HfS4Se2Sn2 [C2/m, monoclinic], sheet, 1L | HSE06+D3(BJ) | EA: 5.32 eV
Ba2ThCu2Se5 [C2/m], (010) surface, 6.3 Å film | DFT (PBEsol) | EA: 3.61 eV